First-principles data

| Formula | Space group | Method | Log moment slope with log volume | Hydrostatic bulk modulus [GPa] |
|---|---|---|---|---|
| InZn$_{3}$Sc$_{2}$ | Fmmm | r2SCAN meta-GGA | -0.84 | 80.0 |
| Ni$_{3}$Fe$_{5}$Y$_{2}$B$_{2}$ | P6mm | r2SCAN meta-GGA | 0.78 | 151 |
| Mn3Ni9Ga3Al | Pm-3m | r2SCAN meta-GGA | 0.86 | 170 |
| PtNi | Pmma | r2SCAN meta-GGA | 0.81 | 219 |